DFT results

The reaction Ge-H* + ZnEt2 → Ge-Et* + ZnHEt (ligand's swap with surface hydrogen) on Ge(100)-(2×1), with one H on each dimer atom (1.28 nm² cell) was studied in rev-vdW-DF2//r2SCAN+rVV10 (remark: not checked against measurements), where its pre-reaction adsorption energy, negative when bound equals -0.46 eV, its energy change on going from the separated reactants to the separated products equals -0.22 eV, its overall reaction energy at the best site found, separated reactants to separated products equals -0.27 eV, its ΔE_rxn from the separated reactants to the adsorbed products, prior to desorption equals -0.59 eV and its product desorption energy equals 0.37 eV.

The reaction O-AlEt2* + H2 → O-AlHEt* + C2H6 (co-reactant's ligand exchange; following O-H* + AlEt3 → O-AlEt2* + C2H6; the grafted Al is bonded to one O and one OH of the surface) on α-cristobalite SiO₂(101) surface with 4.9 single silanol groups/nm² (1.63 nm² supercell) was studied in HSE06-D3(BJ)//r2SCAN+rVV10 (remark: not checked against measurements), where its reactant Ead (negative for exothermic adsorption) equals -0.09 eV, its final-state energy with the by-product desorbed, referenced to the isolated reactants equals -0.27 eV, its reaction energy ΔE at the best site sampled, with reactants and products at infinite separation equals -0.45 eV and its energy of the adsorbed products relative to the separated reactants, prior to desorption equals 0.04 eV.

The reaction O-H* + ZrCp(NMe2)3 → O-Zr(C5H5)(NMe2)2* + HNMe2 (first ligand exchange) on Si(100)-(2×1) fully terminated by H–Si–Si–OH dimers, all oriented the same way along the row (1.18 nm² supercell) was studied in r2SCAN+rVV10 (remark: not checked against measurements), where its reactant Ead (negative for exothermic adsorption) equals -1.09 eV, its final-state energy with the by-product desorbed, referenced to the isolated reactants equals -1.55 eV, its reaction energy ΔE at the best site sampled, with reactants and products at infinite separation equals -1.79 eV, its energy of the adsorbed products relative to the separated reactants, prior to desorption equals -1.86 eV and its gaseous product desorption energy equals 0.31 eV.

Within HSE06-D3(BJ)//r2SCAN+rVV10, the etch step (*N)2(*NH)SiCl + HCl(g) → (*N)(*NH)SiCl2 + *NH (HCl breaking the Si-N back bond (to *N)) on β-Si3N4(0001) with 6.0 Cl and 6.0 NH per nm² (1.50 nm² cell) (remark: not checked against measurements) is found to have an initial-state adsorption energy Ead (negative for binding) of -0.18 eV and a reaction energy at the most favourable site found (product relative to separated reactants) of 1.01 eV.

The reaction O-InMe2* + O3 → O-InMe(OOOMe)* (oxidant's insertion; following O-H* + InMe3 → O-InMe2* + CH4; the grafted In is bonded to one O and one OH of the surface) on hydroxylated bixbyite In₂O₃(111) with 3.4 bridging OH/nm² (1.78 nm² surface cell) was studied in RPBE//r2SCAN+rVV10 (remark: not checked against measurements; the surface has already gained unpaired spins), where its pre-reaction adsorption energy, negative when bound equals -0.15 eV.

The reaction N-H* + AlMe3 → N-AlMe2* + CH4 (first ligand exchange) on GaN(101̄0) with NH₂ and H coadsorbed on all surface Ga and N sites, respectively (one per site) (0.99 nm² supercell) was studied in r2SCAN+rVV10 (remark: not checked against measurements), where its reactant Ead (negative for exothermic adsorption) equals -1.60 eV, its final-state energy with the by-product desorbed, referenced to the isolated reactants equals -2.13 eV, its reaction energy ΔE at the best site sampled, with reactants and products at infinite separation equals -2.60 eV, its energy of the adsorbed products relative to the separated reactants, prior to desorption equals -2.31 eV and its gaseous product desorption energy equals 0.18 eV.

Within r2SCAN+rVV10, the reaction H2(g) + CH3* → H* + CH4(g) (exchange with a surface group; the molecule's H atom bonds to the surface group's C atom, and the rest of the molecule stays on the surface) at a surface Ga atom on otherwise bare GaAs(111)A-(2 × 2) surface (H on an adjacent As, 1.66 nm² surface cell) (remark: not checked against measurements) is found to have a pre-reaction adsorption energy, negative when bound of -0.06 eV, an energy change on going from the separated reactants to the separated products of -0.33 eV, a ΔE_rxn from the separated reactants to the adsorbed products, prior to desorption of -0.48 eV and a product desorption energy of 0.15 eV.

The ligand transfer F* + Al(CH3)3 → CH3* + AlF(CH3)2, which hands CH3 to a top Al atom (originally bonded to 3 O and 3 F; already with 2 CH3 in place of as many F) on fluorinated (0001)-oriented alpha-phase Al₂O₃, fluorine areal density 15.3×10¹⁴ cm⁻² (1.37 nm² surface cell) was studied in rev-vdW-DF2//r2SCAN+rVV10 (remark: not checked against measurements), where its binding energy of the reactant on the surface before reaction (negative if bound) equals -0.42 eV.